Simulation summary

Q: What does LDA give for Sn replacing Al in ScTiCu4GaAl (space group P4/mmm) (1 in 4)?
A: The density of states N(E) averaged over approximately E_F ± 0.4 eV is 0.328 states/eV per atom.

Q: What does r²SCAN+SOC give for the (001) face of ordered Ta0.8Nb0.2C (space group I4/m) (4.4 Å film)?
A: The WF is 3.21 eV.